DFT results

MnO2 (space group C2/m) by r2SCAN+U -> heat of formation -1.80 eV atom⁻¹ [measured: MnO2 (pyrolusite, P42/mnm): formation enthalpy = -520 kJ/mol (298 K)]